Task: estimate the r2SCAN+U result for Li12Fe3Ge(HPO4)4(PO4)4 (space group P-1, No. 2) (remark: the magnetic order is undecided).
Answer: net moment 0.07 μB per atom

Task: estimate the DFT-PBEsol result for Ta2V3Mn (space group R-3m).
Answer: bulk modulus 231 GPa

Q: What does r2SCAN, against HSE06's band edges give for a fluorine interstitial in moganite (silicon dioxide)?
A: The defect's deepest level, from the nearer band edge is 3.36 eV and the defect's acceptor level, above the valence-band top is 3.36 eV.

Task: estimate the DFT-r2SCAN result for the CrHf15O32(001) surface (space group Cm, No. 8).
Answer: surface energy 1.22 J/m²

Q: What does r2SCAN+rVV10 give for ordered Cd0.5Zn0.5S (space group P-4m2, No. 115)?
A: The volume is 22.0 Å³ per atom.

Q: What does DFT-r2SCAN give for La3Pd2Cu3 (space group P-62m, No. 189)?
A: The shear modulus is 19 GPa and the Young's modulus is 52 GPa.

Task: estimate the r2SCAN0 result for Ba11Sr4CdO16 (space group I4/mmm, No. 139).
Answer: volume 19.5 Å³ per atom

Task: estimate the G0W0 from r2SCAN result for CaMg5O6 (space group C2/m).
Answer: calculated band gap by G0W0 7.60 eV

Task: estimate the DFT-r2SCAN result for SnSi2O6 (space group C2/c).
Answer: net moment 0.00 μB per atom

Task: estimate the DFT-r2SCAN result for double perovskite LiBa2ReO6.
Answer: density 6.99 g/cm³, energy above competing phases -89 meV/atom and cohesive energy 5.62 eV/atom

Q: What does r2SCAN+rVV10 give for Ag2PbZnTe3S (space group Cm, No. 8)?
A: The energy of formation is -0.20 eV per atom.

Task: estimate the DFT-r2SCAN result for the LiAcBi(10-11) surface (space group P-6m2, No. 187) (remark: on the Li side of (10−11), next to Ac and Li).
Answer: barrier to splitting adsorbed CH4 in r2SCAN 0.97 eV, barrier to splitting gaseous CH4 in r2SCAN 0.483 eV, energy of CH4's fragments side by side in r2SCAN -1.73 eV and transition-state energy for splitting CH4 in r2SCAN 0.48 eV